formula, system, functional, remark, ¹⁷O C_Q [MHz]
underdense amorphous InGaZnO4 of density 5.53 g/cm³, "O atom (bonded to 2 In and 2 Zn; 3.95 Å from the defect) at interstitial H (charge -1; as a hydroxyl; nearest metals Zn at 2.4 Å, Zn at 2.5 Å, Zn at 2.6 Å, In at 3.3 Å and Ga at 3.4 Å)", LAK on r2SCAN geometries, "such values missed their lab check; a learned potential made the glass; it may ionize in a larger cell; metals trap two of the electrons, and in HSE06 such forms are almost never as stable as charge +1; includes a lasting rearrangement of the glass", 1.67